DD-r2SCANH run on MgHN in Ama2, C substituting for N, 1 in 16 (remark: doubtful) finished: theoretical maximum bandgap in the neighbourhood of the Fermi energy = 3.376 eV
HISS run on Ti4AuC2Sb in P-6m2, neutral Au antisite on the Sb site, 32-atom cell finished: DOS within ~0.4 eV of E_F = 0.413 states/eV per atom
DFT (PBEsol) run on open-framework elemental silicon (Si24) in Cmcm, Co on a lattice site (site 1 of 3), 1 in 60 (remark: doubtful: the moment doesn't fit the electron count, so bands are partly filled on this k-mesh) finished: theoretical ε(lowest unoccupied) − ε(highest occupied) = 0.000 eV
HSE06 hybrid DFT run on InAlAs2 in P3m1, (11-20) facet, 12.4 Å film finished: VBM depth below vacuum = 5.50 eV
r2SCAN meta-GGA run on PdAgZnIn in F-43m, (110) surface, 4.5 Å film finished: average nearest-neighbour interatomic distance = 2.662 Å, film thickness measured between the outermost atomic centers = 2.842 Å, shortest interatomic contact = 2.573 Å
r2SCAN meta-GGA run on ZnNi2Se4 in I41/amd, Al substituting for Zn, 1 in 4 finished: unit cell dimension a = 7.223 Å, c = 10.24 Å, avg. dopant–NN distance (4 neighbors) = 2.412 Å, ΔV_atom/V_atom = 0.353 %
DFT-LDA run on Zr3SSe5 in P3m1, neutral S monovacancy, 36-atom cell (remark: doubtful: the moment doesn't fit the electron count, so bands are partly filled on this k-mesh) finished: cell spin magnetic moment = 0.797 μB, largest local spin magnetic moment μ_spin = 0.095 μB
HLE17 run on MgMn4O8 in C2 finished: largest local spin magnetic moment μ_spin = 3.800 μB